r2SCAN+rVV10 predicts that AgCl$_{5}$CsLa (space group Ima2, orthorhombic) has a density ρ of 4.16 g/cm^3 and a cohesive energy per atom of 4.02 eV atom⁻¹.

r2SCAN+rVV10 gives Na2LiYBi2 (space group P-4m2) a heat of formation of -0.68 eV atom⁻¹.

PBE predicts that LiYbH3 (space group Pm-3m) has a net magnetic moment μ of 0.00 μ_B/atom.

r2SCAN+rVV10 predicts that BrCl$_{2}$CsHg (space group P4/mbm, tetragonal) has a heat of formation of -1.39 eV atom⁻¹.